formula & symmetry & theory & volume, as a learned potential alone relaxes it [Å³ per atom] & formation energy, as a learned potential alone relaxes it [eV per atom] & energy above rivals, as a learned potential alone relaxes it [meV per atom] \\
\hline
Li2Ru4ZnP3 & P4mm, No. 99 & a learned potential, which relaxed it where DFT didn't & 15.07 & -0.397 & 181 \\
potassium tetrafluoromanganate(III) & C2/m, No. 12 & a learned potential, which relaxed it where DFT didn't & 14.68 & -2.860 & 74 \\
Hf2Ge2N5 & P-3m1 & a learned potential, which relaxed it where DFT didn't & 11.80 & -0.908 & 96 \\
AlTiO5H3 & Cm, No. 8 & a learned potential, which relaxed it where DFT didn't & 8.82 & -2.284 & 91 \\